Crystal & Symmetry & System & Functional & Remark & Result \\
\hline
niobium nitride & P$\bar{6}$m2, #187 & vacancy-assisted K migration, substituting for Nb, as a complex with a vacant Nb site & RPBE on r2SCAN geometries & not checked against measurements; a structure wasn't relaxed in its final electronic state; activation energies built on it missed their lab check & barrier to migration parallel to the (001) plane 2.93 eV; E$_m$ (3D), upper bound 3.24 eV; E$_{saddle}$,max (solute hops) − E$_{min}$ (solute–vacancy pair) 0.33 eV \\
an antiparallel bilayer of GaSe-type AlS with its upper layer shifted 7/12 of the cell's long diagonal from AbbA AccA stacking & - & sites lettered from the bottom, anions in capitals, AbbA BaaB is at 1/3 & r2SCAN+rVV10 & not checked against measurements & energy referenced to the AbbA BaaB stacking configuration 9.49 meV per unit cell; vdW gap d$_{vdW}$ (atomic plane to atomic plane) 3.323 Å \\
N vacancy plus S close to the interface between SiO$_2$ and a polar face of GaN & - & at a depth of 1.3 Å in GaN, measured from interface 1 between its Ga face (0001) and SiO$_2$ & HSE06 & one site in one model; shallow levels aren't counted; the defect moves or rebonds away from this site & charge state with minimum formation energy at the GaN VBM 1 e; most stable defect charge when the Fermi energy is at the bottom of the GaN conduction band -1 e \\
N$_3$Nb$_4$ & I4/mmm, #139 & Li impurity, rich limits from the elemental reference phases or the onset of spontaneous vacancy formation, neglecting secondary compound phases & RPBE on r2SCAN geometries & not checked against measurements & equilibrium interstitial diffusion activation energy Q in the Nb-rich limit, measured from its lowest-energy site 5.02 eV; equilibrium interstitial diffusion activation energy Q in the N-rich limit, measured from its lowest-energy site 6.39 eV \\
SiH$_2$Cl$_2$* → SiH$_2$Cl* + Cl* on Ni/Si-terminated NiSi(111) with 0.6 iPr-dad per nm² & - & 1.54 nm² cell, iPr-dad: 1,4-diisopropyl-1,4-diazabutadiene & RPBE//rev-vdW-DF2 & the path may rise further; only an estimate, as no saddle converged & E$_a$ of the reverse step, with the products adsorbed apart as the reference 1.59 eV; E$_{TS}$ relative to the gas-phase reactant 0.52 eV \\
clean rutile SnO$_2$(110) slab & - & ordered monolayer of the carboxylic acid C9H18O2 (R-COOH → RCOO* + H*, R = octyl, H* on a surface anion), areal density 2.33 nm⁻², 1-molecule supercell & optB88-vdW on rev-vdW-DF2 geometries & this kind of calculation missed its lab check; sensitive to the slab's thickness; such changes were mostly too negative & coating-induced work function change Δφ from the vacuum level shift under flat-band conditions -1.94 eV \\
Ru interstitial in a-As$_2$Se$_3$ & - & average of the lowest-energy sites of the cells & DD-PBE0 on r2SCAN geometries & not checked against measurements; a learned potential made the glass; the guest binds to a flaw of the glass in some cells & transition level (+4/+2) above E$_v$ 0.06 eV; transition level (+2/0) above E$_v$ 0.59 eV; acceptor level (0/-1) above E$_v$ 1.12 eV \\
interstitial O near the interface of HfO2 on GaN(0001) & - & 3.5 Å into the amorphous HfO2 from interface 1, the Ga face, (0001), of GaN against HfO2, bonded to 3 Hf + 1 O at charge 0, bonded to 4 Hf at charge -2, Fermi level at the VBM of GaN, against O2 molecules & HISS & one site in one model; not converged with the cell's size; not checked against measurements & ΔH$_f$ (q = -1) 2.56 eV \\
a 6-atom Mo cluster on monolayer 1T-SnS2 & - & lowest form found, unreacted with the surface & PBEsol & the same calculation in r2SCAN+rVV10 missed its lab check; rests on an intact structure that is metastable against reacting with the surface; the program warned about an electronic state & E$_b$/n relative to isolated adatoms (positive = attractive) -0.47 eV \\
amorphous HfO2 on amorphous SiO2 & - & O atom (bonded to 1 H at 0.98 Å, 1 Si at 1.66 Å and 1 Hf at 2.35 Å; bonded to the added H; 0.7 Å into the amorphous SiO2 from the interface) at interstitial H (charge +1; 0.9 Å into the amorphous SiO2 from the interface) in a stack & HSE06 ΔSCF & atoms' shifts narrowly missed their lab check; one small model of the interface & O 1s core-level shift (CLS) referenced to the same atom in the defect-free cell 3.00 eV \\
wurtzite-type GaN containing 2.08 at.% substitutional arsenic on an anion basis & - & stress-free conditions, Ga$_{48}$N$_{47}$As computational cell, concerted polarization reversal of the whole cell via the layered hexagonal geometry & r2SCAN+rVV10 & - & V$_{TS}$ per cation 22.75 Å3; c/a at the transition state 1.445; theoretical energy gap (at the transition state) 1.65 eV \\
c-silicon & - & substitutional Bi impurity paired with a substitutional Se impurity, charge 0, spin 1/2, about C3v symmetry, nucleus: Si with 4 Si at 2.36 Å, 3.66 Å from the atom with the most spin, mean of 6 alike & PBEsol on HSE06 geometries & probably depends on the cell's size & local spin population from Voronoi analysis 0.012 electrons \\
amorphous-phase ZnSnO$_3$ & - & reaction Zn-O + H2O → Zn-OH + H-O of one molecule with one Zn-O bond, for one 2.01 Å bond chosen for a low-energy transition state, attacked Zn bonded to 4 O, leaving O bonded to 2 Sn and 1 Zn at 98° and 132° to that bond & transition-state theory on r2SCAN+rVV10 & not checked against measurements; a learned potential made the glass; other bonds change too; no tunnelling or back reaction & log₁₀ A (pre-exponential factor A in s⁻¹, with zero-point correction, 25 °C) 12.8; log₁₀ A (pre-exponential factor A in s⁻¹, with zero-point correction, 400 °C) 13.3; log₁₀ A (pre-exponential factor A in s⁻¹, with zero-point correction, 900 °C) 13.5 \\
elementary step SiH$_4$* ⟶ SiH$_3$* + H* on an Ir(211) surface precovered with hexafluoroacetylacetonate at 1.6 nm⁻² & - & 1.82 nm² cell, hfac: hexafluoroacetylacetonate & optB88-vdW//rev-vdW-DF2 & the same calculation in rev-vdW-DF2 missed its lab check on clean surfaces' barriers; the saddle is mainly another motion than the bond's breaking; a reactant or product has no intact minimum & E$_{TS}$ relative to the gas-phase reactant -0.07 eV \\
monoclinic zirconia & - & substitutional Cl on the O site, on O bonded to 3 Zr at 2.09 Å on average, magnetization 1 μB per cell at charge +2 and 0 μB per cell at charge +1 & DD-r2SCAN & one charge is never the lowest (negative U); the host also self-traps holes; from an extrapolated curve; such barriers missed their lab check, and real ones can be far lower & classical barrier to hole trapping by the defect in charge state +1, from configuration-coordinate curves 0.04 eV; activation barrier for capture of a hole at charge +1, Marcus model 0.05 eV \\
tantalum hemicarbide & P$\bar{3}$m1, #164 & substitutional Na on the Ta site, rich limits from the elemental reference phases or the onset of spontaneous vacancy formation, neglecting secondary compound phases & RPBE on r2SCAN geometries & not checked against measurements & Na impurity formation energy in the Ta-rich limit, referenced to bulk Na 4.62 eV; Na impurity formation energy in the C-rich limit, referenced to bulk Na 3.63 eV \\